First-principles data

* ordered Mg0.5Zn0.5Se (P-4m2), Mo(i) defect, an ordered alloy, with the pure elements as reservoirs: rev-vdW-DF2 with HSE06 band edges (remark: a lower state may be missing; not checked against measurements) defect formation energy E^f for a mid-gap Fermi level 3.95 eV, energetically most favorable charge state, Fermi level halfway between VBM and CBM 1 e
* zircon (ZrSiO4), La(Zr) defect, with the pure elements as reservoirs: rev-vdW-DF2 with HSE06 band edges (remark: not checked against measurements) defect formation energy E^f for a mid-gap Fermi level 1.85 eV, energetically most favorable charge state, Fermi level halfway between VBM and CBM -1 e
* CdTe (cadmium telluride), O(i) defect, with the pure elements as reservoirs: rev-vdW-DF2 with HSE06 band edges (remark: a lower state may be missing; not checked against measurements) defect formation energy E^f for a mid-gap Fermi level -0.18 eV, energetically most favorable charge state, Fermi level halfway between VBM and CBM 0.00 e